Computed values

We ran r²SCAN on Sr<sub>3</sub>Ag<sub>3</sub>In<sub>8</sub> (space group Immm, No. 71) and found that its unscreened Drude plasma energy is 3.82 eV, its lowest principal unscreened plasma frequency is 3.34 eV, its lowest plasmon energy is 10.71 eV, its LSPR quality factor −ε′/ε″ (λ = 633 nm) is 0.18, its fraction of incident sunlight absorbed by an opaque specimen is 37 % and its VLT (10 nm film) is 19 %. We ran r²SCAN on YMgPd<sub>2</sub> (space group Fm-3m, No. 225) and found that its unscreened Drude plasma energy is 6.30 eV, its lowest plasmon energy is 11.34 eV, its LSPR quality factor −ε′/ε″ (λ = 633 nm) is 0.98, its fraction of incident sunlight absorbed by an opaque specimen is 28 %, its VLT (10 nm film) is 53 % and its mean imaginary dielectric constant ε₂ due to interband transitions at wavelengths of 800 to 2500 nm is 22. When HfPt2Zn (space group Pmmn) is calculated with r²SCAN, the unscreened Drude plasma energy is 4.90 eV, the lowest principal unscreened plasma frequency is 3.86 eV, the lowest plasmon energy is 14.37 eV, the fraction of incident sunlight absorbed by an opaque specimen is 44 %, the VLT (10 nm film) is 22 % and the energy width ΔE of the hyperbolic window is 0.00 eV. We ran r²SCAN on Ba<sub>2</sub>LaB<sub>18</sub> (space group P4/mmm, No. 123) and found that its unscreened Drude plasma energy is 3.24 eV, its lowest principal unscreened plasma frequency is 2.20 eV, its lowest plasmon energy is 1.21 eV, its transparency bandwidth above the plasmon resonance is 0.81 eV, its fraction of incident sunlight absorbed by an opaque specimen is 66 % and its VLT (10 nm film) is 64 %. When FeAu<sub>3</sub> (space group P4/mmm, No. 123) is calculated with r²SCAN, the unscreened Drude plasma energy is 5.69 eV, the lowest principal unscreened plasma frequency is 3.86 eV, the LSPR quality factor −ε′/ε″ (λ = 633 nm) is 0.94, the fraction of incident sunlight absorbed by an opaque specimen is 29 %, the VLT (10 nm film) is 32 % and the energy width ΔE of the hyperbolic window is 0.00 eV. When Ca<sub>2</sub>AgGe (space group Fm-3m, No. 225) is calculated with r²SCAN, the unscreened Drude plasma energy is 4.17 eV, the lowest plasmon energy is 11.77 eV, the interband threshold energy E<sub>ib</sub> is 0.45 eV, the LSPR quality factor −ε′/ε″ (λ = 633 nm) is 0.03, the fraction of incident sunlight absorbed by an opaque specimen is 46 % and the VLT (10 nm film) is 27 %. When Ti10Ge3As3 (space group P-62m) is calculated with r²SCAN, the unscreened Drude plasma energy is 2.45 eV, the lowest principal unscreened plasma frequency is 1.73 eV, the lowest plasmon energy is 19.17 eV, the fraction of incident sunlight absorbed by an opaque specimen is 46 %, the VLT (10 nm film) is 26 % and the energy width ΔE of the hyperbolic window is 0.00 eV. When HfMnPt<sub>2</sub> (space group P4/mmm, No. 123) is calculated with r²SCAN, the unscreened Drude plasma energy is 5.34 eV, the lowest principal unscreened plasma frequency is 3.46 eV, the fraction of incident sunlight absorbed by an opaque specimen is 45 %, the VLT (10 nm film) is 25 %, the energy width ΔE of the hyperbolic window is 0.00 eV and the mean imaginary dielectric constant ε₂ due to interband transitions at wavelengths of 800 to 2500 nm is 21. We ran r²SCAN on NiGeTe (space group Pmn2<sub>1</sub>, No. 31) and found that its unscreened Drude plasma energy is 3.74 eV, its lowest principal unscreened plasma frequency is 3.05 eV, its lowest plasmon energy is 18.42 eV, its fraction of incident sunlight absorbed by an opaque specimen is 42 %, its VLT (10 nm film) is 14 % and its energy width ΔE of the hyperbolic window is 0.00 eV. When Mg<sub>4</sub>IrGe (space group C2/c, No. 15) is calculated with r²SCAN, the unscreened Drude plasma energy is 3.05 eV, the lowest principal unscreened plasma frequency is 2.75 eV, the lowest plasmon energy is 12.86 eV, the LSPR quality factor −ε′/ε″ (λ = 633 nm) is 0.03, the fraction of incident sunlight absorbed by an opaque specimen is 44 % and the VLT (10 nm film) is 24 %. When ScPdAgGa (space group F-43m, No. 216) is calculated with r²SCAN, the unscreened Drude plasma energy is 4.89 eV, the lowest plasmon energy is 12.83 eV, the LSPR quality factor −ε′/ε″ (λ = 633 nm) is 0.81, the fraction of incident sunlight absorbed by an opaque specimen is 42 %, the VLT (10 nm film) is 47 % and the mean imaginary dielectric constant ε₂ due to interband transitions at wavelengths of 800 to 2500 nm is 31. We ran r²SCAN on Mo<sub>2</sub>Rh<sub>6</sub>Pt (space group C2/m, No. 12) and found that its unscreened Drude plasma energy is 4.02 eV, its lowest principal unscreened plasma frequency is 3.76 eV, its lowest plasmon energy is 9.58 eV, its LSPR quality factor −ε′/ε″ (λ = 633 nm) is 0.26, its fraction of incident sunlight absorbed by an opaque specimen is 26 % and its VLT (10 nm film) is 7 %. We ran r²SCAN on PaPt<sub>5</sub> (space group F-43m, No. 216) and found that its unscreened Drude plasma energy is 3.33 eV, its LSPR quality factor −ε′/ε″ (λ = 633 nm) is 0.11, its fraction of incident sunlight absorbed by an opaque specimen is 37 %, its VLT (10 nm film) is 13 % and its mean imaginary dielectric constant ε₂ due to interband transitions at wavelengths of 800 to 2500 nm is 48. When BaIr<sub>2</sub>Zn<sub>2</sub>B (space group P4/mmm, No. 123) is calculated with r²SCAN, the unscreened Drude plasma energy is 3.76 eV, the lowest plasmon energy is 13.00 eV, the fraction of incident sunlight absorbed by an opaque specimen is 56 %, the VLT (10 nm film) is 33 %, the energy width ΔE of the hyperbolic window is 0.00 eV and the mean imaginary dielectric constant ε₂ due to interband transitions at wavelengths of 800 to 2500 nm is 8.0. When TiMn4Sn (space group F-43m) is calculated with r²SCAN, the unscreened Drude plasma energy is 2.03 eV, the lowest plasmon energy is 16.78 eV, the LSPR quality factor −ε′/ε″ (λ = 633 nm) is 0.27, the fraction of incident sunlight absorbed by an opaque specimen is 38 %, the VLT (10 nm film) is 19 % and the mean imaginary dielectric constant ε₂ due to interband transitions at wavelengths of 800 to 2500 nm is 49. We ran r²SCAN on DyCu4Au (space group F-43m) and found that its unscreened Drude plasma energy is 3.54 eV, its lowest plasmon energy is 10.24 eV, its fraction of incident sunlight absorbed by an opaque specimen is 38 %, its VLT (10 nm film) is 24 % and its mean imaginary dielectric constant ε₂ due to interband transitions at wavelengths of 800 to 2500 nm is 38. We ran r²SCAN on La2IrCu2 (space group C2/m) and found that its unscreened Drude plasma energy is 2.67 eV, its lowest principal unscreened plasma frequency is 2.38 eV, its lowest plasmon energy is 11.86 eV, its fraction of incident sunlight absorbed by an opaque specimen is 44 %, its VLT (10 nm film) is 27 % and its energy width ΔE of the hyperbolic window is 0.00 eV. We ran r²SCAN on ScMg2Ga3 (space group P4/mmm) and found that its unscreened Drude plasma energy is 6.14 eV, its lowest principal unscreened plasma frequency is 5.41 eV, its lowest plasmon energy is 13.71 eV, its LSPR quality factor −ε′/ε″ (λ = 633 nm) is 0.50, its fraction of incident sunlight absorbed by an opaque specimen is 28 % and its VLT (10 nm film) is 17 %. We ran r²SCAN on YZr<sub>3</sub>Ir<sub>2</sub> (space group Pmc2<sub>1</sub>, No. 26) and found that its unscreened Drude plasma energy is 2.68 eV, its lowest principal unscreened plasma frequency is 2.40 eV, its lowest plasmon energy is 14.33 eV, its fraction of incident sunlight absorbed by an opaque specimen is 49 %, its VLT (10 nm film) is 26 % and its energy width ΔE of the hyperbolic window is 0.00 eV. We ran r²SCAN on Ni<sub>2</sub>AuZn<sub>3</sub> (space group P4/mmm, No. 123) and found that its unscreened Drude plasma energy is 6.47 eV, its lowest principal unscreened plasma frequency is 6.20 eV, its lowest plasmon energy is 13.45 eV, its LSPR quality factor −ε′/ε″ (λ = 633 nm) is 0.78, its fraction of incident sunlight absorbed by an opaque specimen is 34 % and its VLT (10 nm film) is 40 %. We ran r²SCAN on Y6C2NS3 (space group C2/m) and found that its unscreened Drude plasma energy is 3.45 eV, its lowest principal unscreened plasma frequency is 3.21 eV, its lowest plasmon energy is 1.17 eV, its interband threshold energy E<sub>ib</sub> is 1.43 eV, its transparency bandwidth above the plasmon resonance is 0.26 eV and its fraction of incident sunlight absorbed by an opaque specimen is 67 %. When CaYCu<sub>10</sub> (space group Pmmm, No. 47) is calculated with r²SCAN, the unscreened Drude plasma energy is 5.60 eV, the lowest principal unscreened plasma frequency is 4.20 eV, the lowest plasmon energy is 7.78 eV, the LSPR quality factor −ε′/ε″ (λ = 633 nm) is 1.0, the fraction of incident sunlight absorbed by an opaque specimen is 27 % and the VLT (10 nm film) is 40 %. When BaCaSn<sub>3</sub> (space group Cmcm, No. 63) is calculated with r²SCAN, the unscreened Drude plasma energy is 2.91 eV, the lowest principal unscreened plasma frequency is 1.77 eV, the lowest plasmon energy is 11.24 eV, the LSPR quality factor −ε′/ε″ (λ = 633 nm) is 0.00, the fraction of incident sunlight absorbed by an opaque specimen is 53 % and the VLT (10 nm film) is 34 %. When Cu<sub>4</sub>Au (space group Immm, No. 71) is calculated with r²SCAN, the unscreened Drude plasma energy is 7.97 eV, the lowest principal unscreened plasma frequency is 7.52 eV, the LSPR quality factor −ε′/ε″ (λ = 633 nm) is 1.1, the fraction of incident sunlight absorbed by an opaque specimen is 21 %, the VLT (10 nm film) is 38 % and the energy width ΔE of the hyperbolic window is 0.00 eV.